Calculated properties

HSE06 ΔSCF on r2SCAN geometries gives an O atom (of a hydroxyl; neighbours Ga at 1.85 Å (which has 4 O), Ga at 2.09 Å (5 O); H at 0.987 Å; 0.99 Å from the defect) at interstitial H (charge +1; as a hydroxyl; nearest metals Ga at 2.3 Å, Ga at 2.4 Å, Ga at 2.6 Å, Zn at 2.6 Å and Zn at 3.0 Å) in amorphous Ga-Zn oxide (Ga:Zn = 2:1) (remark: a learned potential made the glass; without the cell's charged background, about 0.2 eV higher per unit of positive charge) an O 1s core-level binding energy shift relative to the O average in the defect-free film of 0.92 eV.
HSE06 ΔSCF on r2SCAN geometries gives an O atom (neighbours In at 2.13 Å (which has 5 O), In at 2.29 Å (5 O), In at 2.32 Å (6 O), In at 2.33 Å (5 O); 2.4 Å from the defect) at an O vacancy (charge 0; the missing O was bonded to 3 In; nearest metals In at 1.9 Å, In at 1.9 Å, In at 2.5 Å, In at 3.0 Å and Ga at 3.4 Å) in amorphous oxide with a metal composition of In:Ga:Zn = 3:2:1 (remark: not checked against measurements; a learned potential made the glass) an O 1s core-level binding energy shift relative to the O average in the defect-free film of -0.09 eV.
PBEsol ΔSCF on r2SCAN+rVV10 geometries gives an O atom (bonded to C, and to 3 La of the surface) of intact adsorbed Mo(CO)6 on bare hexagonal La2O3(0001) (coverage 0.83 per nm²) (remark: not checked against measurements; a bond of the surface opens; a little less sure, as it converged slowly) a core-level O 1s binding-energy shift relative to O bonded to C in gaseous hexacarbonylmolybdenum of -4.08 eV.
HSE06 ΔSCF on r2SCAN+rVV10 geometries predicts that an O atom (bonded to C, and to Ga of the surface; O-C 1.25 Å, O-surface Ga 1.98 Å) of intact adsorbed Mo(CO)6 on bare β-Ga2O3(010) (coverage 0.73 per nm²) (remark: not checked against measurements; the surface is metastable, as it has a lower form) has a core-level O 1s binding-energy shift relative to O bonded to C in gaseous hexacarbonylmolybdenum of -1.66 eV.
PBEsol ΔSCF on r2SCAN geometries gives the aluminum–gallium complex (Al_Ti–Ga_Ti) in rutile TiO₂ (charge -2, atom: O with 1 Ti at 1.85 Å, 1 Al at 1.89 Å and 1 Ga at 1.97 Å, 1.9 Å from the defect) (remark: such values missed their lab check) an O 1s core-level shift relative to the perfect crystal of 0.06 eV.
PBEsol ΔSCF on r2SCAN geometries predicts that an O atom (bonded to 3 Al at 1.74 to 1.90 Å; 3.6 Å into the amorphous Al2O3 from the electrode's outer plane) in a stack of amorphous Al2O3 between TaN(001) electrodes (remark: atoms' shifts narrowly missed their lab check; one small model of the interface; the stack has a lower, rebuilt form; the shift's zero is unsure by a few tenths of an eV) has an O 1s binding energy shift relative to the average in amorphous Al₂O₃ at 3 to 5.5 Å from the metal of -0.30 eV, an initial-state shift of the oxygen 1s binding energy from its average in the amorphous Al₂O₃ at distances of 3 to 5.5 Å from the metal of -0.26 eV and an O 1s binding-energy shift due to final-state effects (reference: average line in amorphous Al₂O₃, 3 to 5.5 Å from the metal) of -0.04 eV.
LAK ΔSCF on r2SCAN geometries predicts that an O atom (neighbours Zn at 1.91 Å (which has 4 O), Zn at 1.98 Å (5 O), Zn at 2.05 Å (5 O), In at 2.21 Å (6 O); 3.62 Å from the defect) at an O vacancy holding two H (charge 0; as two H on metals; the missing O was bonded to 2 In and 2 Zn; nearest metals Zn at 1.9 Å, In at 2.2 Å, In at 2.5 Å, Zn at 2.7 Å and Zn at 3.6 Å) in amorphous In-Zn oxide (In:Zn = 1:5) (remark: not checked against measurements; a learned potential made the glass) has an O 1s core-level binding energy shift relative to the O average in the defect-free film of -0.43 eV.
LAK ΔSCF on r2SCAN geometries gives an O atom (neighbours Ga at 1.83 Å (which has 4 O), Ga at 1.86 Å (4 O), Ga at 1.92 Å (5 O)) in amorphous In-Ga-Zn oxide (In:Ga:Zn = 2:3:1) (defect-free, quenched sample 8) (remark: not checked against measurements; a learned potential made the glass) an O 1s core-level binding energy shift relative to the O average in the defect-free film of 0.43 eV.
r2SCAN ΔSCF predicts that an O atom (neighbours In at 2.03 Å (which has 5 O), In at 2.13 Å (5 O), In at 2.20 Å (6 O); 2.76 Å from the defect) at an O vacancy (charge +2; the missing O was bonded to 1 In and 1 Ga; nearest metals In at 2.3 Å, Zn at 2.9 Å, Ga at 3.1 Å, In at 3.2 Å and In at 3.3 Å) in amorphous InGaZnO₄ quenched at 3 K/ps (remark: not checked against measurements; a learned potential made the glass; includes a lasting rearrangement of the glass; without the cell's charged background, about 0.2 eV higher per unit of positive charge) has an O 1s core-level binding energy shift relative to the O average in the defect-free film of -0.15 eV.
HSE06 ΔSCF on r2SCAN geometries predicts that an O atom (neighbours Ga at 1.99 Å (which has 5 O), In at 2.15 Å (5 O), In at 2.18 Å (6 O), In at 2.45 Å (5 O); 2.8 Å from the defect) at an O vacancy (charge +2; the missing O was bonded to 3 In; nearest metals In at 2.7 Å, In at 2.7 Å, Ga at 2.8 Å, In at 2.9 Å and In at 3.2 Å) in In-Ga-O in the amorphous phase (In:Ga at. ratio 1:1) (remark: not checked against measurements; a learned potential made the glass; without the cell's charged background, about 0.2 eV higher per unit of positive charge) has an O 1s core-level binding energy shift relative to the O average in the defect-free film of -0.13 eV.
HSE06 ΔSCF on r2SCAN geometries predicts that an O atom (of a hydroxyl; neighbours Ga at 1.95 Å (which has 5 O), Ga at 2.18 Å (5 O); H at 0.965 Å; 0.97 Å from the defect) at interstitial H (charge -1; as a hydroxyl; nearest metals Ga at 2.6 Å, Ga at 2.7 Å, Ga at 2.8 Å, Ga at 2.9 Å and Ga at 3.0 Å) in In-Ga-O in the amorphous phase (In:Ga at. ratio 1:5) (remark: a learned potential made the glass; metals trap two of the electrons, and in HSE06 such forms are almost never as stable as charge +1; includes a lasting rearrangement of the glass; without the cell's charged background, about 0.2 eV higher per unit of positive charge) has an O 1s core-level binding energy shift relative to the O average in the defect-free film of 0.31 eV.
LAK ΔSCF on r2SCAN geometries gives an O atom (of a hydroxyl; neighbours In at 2.10 Å (which has 6 O), In at 2.11 Å (5 O), In at 2.25 Å (6 O); H at 0.991 Å; 0.99 Å from the defect) at interstitial H (charge +1; as a hydroxyl; nearest metals In at 2.3 Å, In at 2.6 Å, In at 2.7 Å, In at 2.9 Å and In at 3.3 Å) in amorphous oxide with a metal composition of In:Ga:Zn = 3:1:1 (remark: a learned potential made the glass; includes a lasting rearrangement of the glass; without the cell's charged background, about 0.2 eV higher per unit of positive charge) an O 1s core-level binding energy shift relative to the O average in the defect-free film of 1.42 eV.